First-principles data

r2SCAN predicts that Zr2CSb2 (P63/mmc) has a volumetric mass density of 6.30 g/cm3, an E_coh per atom of 5.49 eV/atom and a Fermi-level density of states of 0.284 per eV per atom.
r2SCAN gives Sc2Hf2GaC3 (R-3m) a modulus of rigidity of 72 GPa and an E of 184 GPa.